First-principles data

Na4MnN2S in P4/mmm, neutral S-on-N antisite, 32-atom cell | PBEsol | density of electronic states g(E) within roughly 0.4 eV on either side of the Fermi level: 0.283 states/eV per atom
(001)-oriented InCl surface in Cmcm, 20.3-Å-thick slab | r²SCAN | specific surface energy: 0.14 J/m2
ZnMgO2 in C2/m | PBEsol | unit cell dimension a: 9.957 Å | b-axis lattice constant: 3.003 Å | c lattice constant: 5.187 Å | mass density: 5.292 g/cm³ | ⟨d_NN⟩: 2.109 Å | cell angle beta (conventional cell): 100.0 deg
AuHf2 in I4/mmm, Zr(Hf) defect, doped at 1 in 18, biaxially strained by -0.75% in the (001) plane | AM05 (remark: doubtful: it includes the strain energy of another functional's geometry) | substitution energy: 0.05 eV
ZrHfCO in R3m | PBEsol | density of electronic states g(E) within roughly 0.4 eV on either side of the Fermi level: 0.290 states/eV per atom
PtS2 in P-3m1, 2D form, 3 ML | PET-OMAD-S+D3(BJ) (machine-learned potential) | cleavage energy: 0.97 J/m2
periclase (MgO), (110) face, 4.5-Å-thick slab | PBE (remark: doubtful: it includes the strain energy of another functional's geometry) | specific surface energy: 2.27 J/m2 [measured: MgO (Fm-3m): mean surface energy = 1 J/m² (298 K, in vacuum or inert gas)]
InAlN2 in P3m1, (11-20) surface, 5.0 Å film | LDA | electron affinity (EA): 4.65 eV